DFT results

YMnTe₃ (P2₁/m) by r²SCAN+rVV10 → formation energy -1.00 eV/atom
Sc₅Sb (P6̄2m) by DFT (r2SCAN) → V_zz(Sb) -4.50 ×10²¹ V/m², η_Q(Sb) 0.00, magnitude of the Sb quadrupole coupling constant 59.1 MHz, maximum antimony nuclear quadrupole resonance (NQR) frequency 17.7 MHz
CsBaVF₆ (Imma) by r²SCAN+U shifted to the HSE06 gap → energy at which direct absorption first reaches 1 per micrometre 6.29 eV, calculated absorption edge offset above E_g 2.46 eV, energy at which direct absorption first reaches 10 per micrometre 7.44 eV, coefficient of direct absorption for 589 nm light 0.00 per μm, photovoltaic efficiency limit of a 0.5 μm film from direct optical transitions 0.0 %
ZnGa₄Al (C2/c) by DFT (r2SCAN) → optical absorption per unit volume of a small spherical particle in water between 400 and 700 nm 3.5 μm²/μm³, optical absorption per unit volume of a small spherical particle in water between 700 and 1350 nm 1.0 μm²/μm³